Formula	Space group	Theory	Electron-phonon resistivity at 300 K [uOhm cm]
cubic Mo5Ta3	Im-3m	DFT (PBEsol)	4